CuPt-ordered GaAlAs₂
functional: GFN1-xTB (tight binding)
atomic volume: 22.8 Å^3/atom

Mg1 Pb1 in No. 51, +2% strain along the [010] axis, no transverse cell relaxation
functional: PBEsol
theoretical electronic band gap: 0.00 eV

C3 Ta2 in No. 62
functional: LAK
density of states within about 0.4 eV of the Fermi energy: 0.205 states/eV per atom

Cd1 H2 Li1 in No. 123
functional: vdW-DF
lowest zone-center optical phonon frequency (negative if imaginary): -350.6 1/cm

C11 Sn1 in No. 187
functional: GFN1-xTB (tight binding)
density of states within about 0.4 eV of the Fermi energy: 0.078 states/eV per atom

C6 Nb5 Ta1 in No. 155, pressure: 3 GPa
functional: PET-OMat-S (machine-learned potential)
atomic volume: 11.6 Å^3/atom

Nb2 Ru4 Ta1 Ti1 in No. 38
functional: PBEsol
ΔH_f: -0.36 eV per atom

Cu1 O6 Pb2 Te1 in No. 225
functional: MACE-MPA-0 (machine-learned potential)
remark: doubtful: it relaxed to a cell whose proportions differ from the given one's by over 8%
ΔH_f: -1.07 eV per atom